First-principles data

At the PBEsol at r²SCAN's lattice level, substitutional Be on the Ga site next to substitutional Hf on the Ga site in beta-Ga₂O₃ in C2/m, #12 (defect charge 0, Ga_6c and Ga_4c sites, C1 point symmetry) shows a mean Be–O distance (defect Be to 2 O neighbours) of 1.652 Å.